Computed values

Compound & Space group & Functional & Result & experimental value \\
\hline
Fe2Rh6Pt & C2/m & r²SCAN & maximum integrated spin magnetization within an atomic sphere 3.35 μ_B & - \\
KPuH2Br8 & P-1 & r²SCAN+rVV10 & maximum integrated spin magnetization within an atomic sphere 3.50 μ_B & - \\
AgIrCl6 & C2 & r²SCAN+rVV10 & maximum integrated spin magnetization within an atomic sphere 0.47 μ_B & - \\
Ta4FeB & P4/mcc & r²SCAN & maximum integrated spin magnetization within an atomic sphere 1.88 μ_B & - \\
Pb2MnTeO6 & Fm-3m & r²SCAN+U & maximum integrated spin magnetization within an atomic sphere 4.17 μ_B & - \\
Hf3Ti2In4 & C2/m & r²SCAN & maximum integrated spin magnetization within an atomic sphere 0.96 μ_B & - \\
CoPt4 & R-3m & r²SCAN & maximum integrated spin magnetization within an atomic sphere 2.21 μ_B & - \\
C12H8Cl2MnN4 & P2_1/c & r²SCAN+rVV10 & maximum integrated spin magnetization within an atomic sphere 4.28 μ_B; ΔE (lowest non-altermagnetic order minus lowest altermagnetic order) -3.9 meV per magnetic atom & - \\
Ti8In & I4/mmm & r²SCAN & maximum integrated spin magnetization within an atomic sphere 0.42 μ_B & - \\
Bi2PdF8 & C2/m & r²SCAN+rVV10 & maximum integrated spin magnetization within an atomic sphere 1.43 μ_B & - \\
CrNb4S8 & P6_3/mmc & r²SCAN & maximum integrated spin magnetization within an atomic sphere 2.69 μ_B; ΔE (lowest non-altermagnetic order minus lowest altermagnetic order) -92 meV per magnetic atom & ordered moment 1.5 μB (for Cr, 4.2 K) \\
Fe2GeP & P2_1/c & r²SCAN & maximum integrated spin magnetization within an atomic sphere 2.08 μ_B; ΔE (lowest non-altermagnetic order minus lowest altermagnetic order) -85 meV per magnetic atom & - \\